Simulation summary

We ran PBEsol on the ordered RbCl0.8I0.2 (110) surface (I4/mmm, no. 139) (10.1 Å thick) and found that its electron affinity (EA) is 1.4 eV. When the (101) surface plane of silver aluminium selenide (AgAlSe2) (P4_2/m, no. 84) (12.9 Å thick) is calculated with HSE06, the electron affinity (EA) is 3.1 eV. When the (11-20) surface of MgHgTe2 (P3m1) (9.2 Å film) is calculated with HSE06, the electron affinity (EA) is 3.8 eV. When the Ca2CdO3 (001) surface (Immm, no. 71) (10.0 Å thick) is calculated with LDA, the electron affinity (EA) is 1.8 eV. When the ZnSeF (100) surface (C2, no. 5) (6.8 Å thick) is calculated with HSE06, the electron affinity (EA) is 4.8 eV. We ran SOGGA on the ordered ZnS0.25Te0.75 (100) surface (I-42m, no. 121) (14.7 Å thick) and found that its electron affinity (EA) is 3.8 eV. We ran r²SCAN on the (010) surface of In2AlAs2Sb (Cm) (8.6 Å film) and found that its electron affinity (EA) is 3.8 eV. When the SrAgBi (110) surface (F-43m, no. 216) (5.0 Å thick) is calculated with HISS+SOC, the electron affinity (EA) is 2.7 eV. We ran r²SCAN on the (11-20) surface plane of silver(I) chloride (AgCl) (R3m, no. 160) (4.2 Å thick) and found that its electron affinity (EA) is 3.8 eV. In the lab, AgCl (Fm-3m) shows an electron affinity of 3 eV. We ran r2SCAN+D3(BJ)-ATM on the (001) surface of RbNaCdO2 (C2/c) (7.2 Å film) and found that its electron affinity (EA) is 2.1 eV. When the (010) surface of InAl4As3Sb2 (Imm2) (4.2 Å film) is calculated with HSE12s, the electron affinity (EA) is 3.5 eV. We ran PBEsol on a (110)-oriented film of Ba2AuSb (film thickness ~12 Å, plane indexed on the ordered lattice, Bi replacing the outermost Sb atoms) and found that its electron affinity (EA) is 2.7 eV. When the CsAcSSe (11-20) surface (R3m, no. 160) (6.7 Å thick) is calculated with PBEsol, the electron affinity (EA) is 1.9 eV. We ran LDA on the Mg2Zn3STe4 (11-20) surface (R3m, no. 160) (4.3 Å thick) and found that its electron affinity (EA) is 2.9 eV. When a two-dimensional crystal of ZrSn2S2Se4 (Cm, no. 8) (2 monolayers) is calculated with HLE17 (remark: doubtful), the electron affinity (EA) is 7.0 eV. When a two-dimensional crystal of SnPtS2Se2 (C2/m, no. 12) (2 monolayers) is calculated with HSE06+D3, the electron affinity (EA) is 4.7 eV.